Computed values

- α-cristobalite SiO2(101) with 4.9 single silanols per nm², reaction O-H* + BCl3 → O-BCl2* + HCl (first ligand exchange), 1.63 nm² cell: transition-state theory on ωB97M-V//r2SCAN+rVV10 with a CCSD(T) cluster correction (remark: r2SCAN+rVV10 missed its lab check on barriers; a lower path may exist; other bonds change too) log10 of the rate constant in s⁻¹ from the adsorbed state at 100 °C 6.9, log10 of the rate constant in s⁻¹ from the adsorbed state at 200 °C 8.0
- Ge(111) terminated by one H atom per outermost Ge atom, reaction Ge-H* + InMe3 → Ge-InMe2* + CH4 (ligand exchange on a hydrogen-ended surface), A = 1.25 nm² per surface cell: transition-state theory on ωB97M-V//r2SCAN+rVV10 (remark: not checked against measurements) log10 of the rate constant in s⁻¹ from the adsorbed state at 300 °C 1.6, log10 of the rate constant in s⁻¹ from the adsorbed state at 400 °C 3.2
- GaN(0001) with F at three quarters of a monolayer relative to the top Ga layer, ligand transfer F* + SiCl2(CH3)2 → Cl* + SiFCl(CH3)2, which hands Cl to a top Ga atom (originally bonded to 3 N and 3 F), surface area of 1.40 nm² per cell: transition-state theory on ωB97M-V//r2SCAN+rVV10 (remark: r2SCAN+rVV10 missed its lab check on barriers; a higher saddle may lie on the way; other bonds change too; the polar slab has an unscreened field; the products lie above the transition state) log10 of the rate constant (s⁻¹) from the adsorbed state at 150 °C 8.9, log10 of the rate constant (s⁻¹) from the adsorbed state at 250 °C 9.6, log10 of the rate constant (s⁻¹) from the adsorbed state at 350 °C 10.1
- β-Si$_3$N$_4$(0001) surface with 6.0 NH$_2$/nm² and 6.0 NH/nm², reaction N-SiH(NH2)2* + NH3 → N-Si(NH2)3* + H2 (co-reactant's ligand exchange; following N-H* + SiH2Cl2 → N-SiH2Cl* + HCl and then N-SiH2Cl* + NH3 → N-SiH2(NH2)* + HCl and then N-SiH2(NH2)* + NH3 → N-SiH(NH2)2* + H2; the grafted Si is bonded to one NH of the surface), in-plane supercell area of 1.50 nm²: transition-state theory on HSE06-D3(BJ)//r2SCAN+rVV10 with a ωB97M-V cluster correction (remark: r2SCAN+rVV10 missed its lab check on barriers; a higher saddle may lie on the way) log10 of the rate constant (s⁻¹) for reaction from the adsorbed state at 300 °C -2.9, log10 of the rate constant (s⁻¹) for reaction from the adsorbed state at 400 °C -0.8
- Ru(10-10) with 1.1 F per nm² on its terrace, etch step *Ru + *F → RuF(g) (the Ru is an adatom, and takes F from the terrace), 0.92 nm² cell: transition-state theory on rev-vdW-DF2//r2SCAN+rVV10 (remark: not checked against measurements; its electronic state is in doubt; r2SCAN+rVV10's magnetism here may be an artefact; the products lie above the transition state; the saddle may be that of another motion) log10 of the barrier-crossing rate constant in s⁻¹ at 25 °C 9.5, log10 of the barrier-crossing rate constant in s⁻¹ at 250 °C 10.8, log10 of the barrier-crossing rate constant in s⁻¹ at 600 °C 11.6
- GaAs(100)-(2×2), ending in As dimers with one H each, etch step *Ga + *AsH + HCl(g) + H2O(g) → *Ga-Cl + *AsH-H + H2O(g) (HCl splitting its H-Cl bond over Ga and AsH, with H2O as the proton's relay), 1.28 nm² cell: transition-state theory on HSE06-D3(BJ)//r2SCAN+rVV10 (remark: not checked against measurements) log10 of the rate constant (s⁻¹) from the adsorbed state at 25 °C -4.7, log10 of the rate constant (s⁻¹) from the adsorbed state at 250 °C 2.0, log10 of the rate constant (s⁻¹) from the adsorbed state at 600 °C 5.5
- clean In$_2$O$_3$(111), bixbyite (D5_3) structure, ligand transfer O* + SOF2 → O-SOF* + F*, which hands F to a top In atom (originally bonded to 5 O), surface area of 1.78 nm² per cell: transition-state theory on ωB97M-V//r2SCAN+rVV10 (remark: not checked against measurements; a higher saddle may lie on the way; a ligand has nearly transferred in the adsorbed state) log10 of the rate constant (s⁻¹) from the adsorbed state at 150 °C -0.2, log10 of the rate constant (s⁻¹) from the adsorbed state at 250 °C 2.4, log10 of the rate constant (s⁻¹) from the adsorbed state at 350 °C 4.1